Simulation summary

HSE06 hybrid DFT gives the (101) facet of tetragonal Pb2SeTe [I4_1/amd] (11.2 Å film) a surface energy γ of 0.19 J m⁻². r²SCAN+D3(BJ) gives monoclinic TeS [C2] a bulk modulus of 20 GPa. r2SCAN meta-GGA predicts that tetragonal NiFeZrSi2 [I-4m2] (remark: without LO-TO splitting) has a highest phonon wavenumber at q = 0 (without LO–TO splitting) of 509 cm⁻¹. mBEEF predicts that Ir7Ga [Fm-3m] has a density of electronic states g(E) within roughly 0.4 eV on either side of the Fermi level of 0.758 states/eV per atom.